According to PBEsol, BeHg₂Zn₂Te₅ in R3m has a harmonic mean of the directional hole effective masses of 0.095 m0, a Voigt–Reuss–Hill shear modulus of 19.96 GPa, a VRH Young's modulus of 52.49 GPa, an elastic stiffness c11 of 73.92 GPa and an elastic stiffness c12 of 31.92 GPa.
According to r2SCAN, Cd₂Sn₂AsP₂Sb in C2 (remark: doubtful: the gap is so narrow that the bands may be inverted) has a harmonic mean of the directional hole effective masses of 0.063 m0.
At the PBEsol+D3(BJ) level, Ba₂GeTe₄ in P2₁/m shows a harmonic mean of the directional hole effective masses of 0.291 m0.
At the TASK level, Ba3La4Se9 in R3 (remark: doubtful) shows a harmonic mean of the directional hole effective masses of 1.989 m0.